First-principles data

orthorhombic Ag₂GaAl₆ (space group Immm, no. 71); r2SCAN; ωp 8.67 eV; root-mean-square Fermi velocity 11.3 ×10⁵ m/s; interconnect figure of merit ρλ 8.00 ×10⁻¹⁶ Ω m²; lowest free-carrier plasma energy 7.92 eV; largest principal value of ωp 9.49 eV; ρ0λ along the best axis 6.64 ×10⁻¹⁶ Ω m²
cubic TiNi₄Cu (space group F4̄3m, no. 216); r2SCAN; Re(ε) at 633 nm -10; imaginary part of the relative permittivity at 633 nm 23